ωB97M-V//ωB97X-D3(BJ) predicts that the gas-phase dissociation AlMeI⁻ → AlI + CH3⁻ (remark: not checked against measurements) has a dissociation energy (T = 0 K) of 3.22 eV.